First-principles data

According to r2SCAN+rVV10, CuS2 in Pnnm has a net moment of 0.00 μB/atom. According to HSE06, Cl5 Cu2 Rb2 in Ima2 (remark: the magnetic order is undecided) has a net moment of 0.04 μB/atom. According to r2SCAN, Au5 Tl1 in P6/mmm has a net moment of 0.00 μB/atom. According to r2SCAN, Cu2 La4 O1 in I4/mmm has a net moment of 0.00 μB/atom. According to r2SCAN+rVV10, Ga1 O3 Si1 in P$\bar{3}$1m has a net moment of 0.00 μB/atom. At the r2SCAN level, Pt2 Y1 Zn4 in P4$_{2}$/mnm shows a net moment of 0.00 μB/atom. According to r2SCAN, α-MgH2 in P42/mnm has a net moment of 0.00 μB/atom. At the r2SCAN+U level, TiV2O4 in Imma shows a net moment of 0.43 μB/atom.